(011) CaAuSi surface in Imm2, No. 44 by DFT (r2SCAN) -> γ_surf 0.80 J/m2
CaCdSi in P63/mmc, (0001) surface by DFT (r2SCAN) -> γ_surf 0.81 J/m2
(0001) Th₅Sn₃ surface in P6₃/mcm, No. 193 by DFT-PBE -> γ_surf 1.10 J/m2
(110) La₂Ni₂Cd surface in P4/mbm, No. 127, spin-unpolarized by r2SCAN+rVV10 -> γ_surf 1.24 J/m2
(001) LiScBi surface in P4/nmm, No. 129 by r2SCAN+rVV10 -> γ_surf 0.34 J/m2
(101) TiPd surface in P4/mmm, No. 123 by r2SCAN+rVV10 -> γ_surf 2.02 J/m2
(010) Hf₂Ga₃Sb surface in Cmcm, No. 63 by DFT (r2SCAN) -> γ_surf 0.71 J/m2
(331) pyrochlore Nd₂Ti₂O₇ surface by DFT (r2SCAN) -> γ_surf 1.08 J/m2
Nb3Ru2CuSn3 in Imm2, (110) surface by DFT (r2SCAN) (remark: may be polar) -> γ_surf 1.94 J/m2
(100) CsPt₄Ge₄ surface in I4/m, No. 87, a different cut by DFT-PBE -> γ_surf 0.59 J/m2
(0001) MgAl₃C₃ surface in P6₃/mmc, No. 194, a different cut by DFT (r2SCAN) -> γ_surf 1.54 J/m2
(331) LiCaAu surface in F-43m, No. 216 by DFT (r2SCAN) -> γ_surf 0.58 J/m2